DFT results

crystal  space group  system  theory  remark  result
hafnium zirconium carbide (HfZr₂C₃)  P3m1, no. 156  +0.8% biaxial strain in the (0001) plane  r²SCAN  -  lowest zone-centre optic mode frequency (negative when imaginary) 80.97 cm^-1
strontium copper germanide (SrCuGe)  P6₃/mmc, no. 194  +0.8% biaxial strain in the (11-20) plane  r²SCAN  -  a-axis length 4.184 Å; lattice parameter c 9.415 Å; density 5.244 g/cc; mean NN distance 2.722 Å; minimum distance from Ge to its nearest neighbors 2.404 Å; longest Ge–neighbour distance in the first coordination sphere 2.413 Å
zirconium aluminum carbide (Zr₅AlC₂)  P6̄m2, no. 187  -  GGA-PBEsol  -  V/N 17.6 A^3/atom
scandium hafnium oxide (Sc₂HfO₅)  Cmcm, no. 63  -  GGA-PBEsol  -  theoretical E_gap 4.74 eV
BaYPd₂Ga₂ intermetallic  P3̄m1, no. 164  -  r²SCAN  -  V/N 23.5 A^3/atom
GeRb₂Se₄Zn  I4̄2m, no. 121  -2% biaxial strain in the (100) plane  PET-MAD-S 1.6 (machine-learned potential)  -  V/N 27.6 A^3/atom
P₂Te₅  C2/m, no. 12  -  rVV10  -  mean density of states in a window of roughly ±0.2 eV centred on EF 0.123 states/eV per atom; isotropic shear modulus μ (Hill approximation) 14.69 GPa; Young's modulus E in the Hill approximation 37.20 GPa; Voigt-Reuss-Hill Poisson ratio ν_VRH 0.267
MnSn₄ intermetallic  Im3̄m, no. 229  -  r²SCAN  -  bulk modulus B 54 GPa
Hf₂Cr₃Mn intermetallic  R3̄m, no. 166  -  PET-OMat-S (machine-learned potential)  without LO-TO splitting  highest Γ-point phonon frequency 345 cm^-1
BrHSnTe  R3m, no. 160  -  rVV10  -  lowest zone-centre optic mode frequency (negative when imaginary) 21.50 cm^-1
WRuPtNi intermetallic  I4̄m2, no. 119  -  r²SCAN  -  mean density of states in a window of roughly ±0.2 eV centred on EF 0.850 states/eV per atom; mean magnitude of the group velocity on the Fermi surface 3.303 10⁵ m/s; intraband plasma frequency ωp (isotropic average) 4.647 eV; Drude plasma frequency for light polarized in the basal plane 4.454 eV; Drude plasma frequency for light polarized along c 5.012 eV; direction-averaged ρλ 10.50 10⁻¹⁶ Ω m²
BaY2O4  Fd-3m  +0.75% biaxial strain in the (110) plane  r²SCAN  without LO-TO splitting  highest Γ-point phonon frequency 560 cm^-1
magnesium zinc mercury sulfide (Mg₃Zn₂HgS₆)  P3m1, no. 156  -  vdW-DF  -  effective mass of electrons 0.22 mₑ
Al₄C₂SSe  I4̄, no. 82  -  PBE0  -  theoretical E_gap 2.96 eV
Ta₃Sn intermetallic  Cmmm, no. 65  -  GGA-PBEsol  -  mean density of states in a window of roughly ±0.4 eV centred on EF 0.703 states/eV per atom
In₂SeTe  P6̄m2, no. 187  -  r2SCAN+D3(BJ)  -  heat of formation -0.54 eV per atom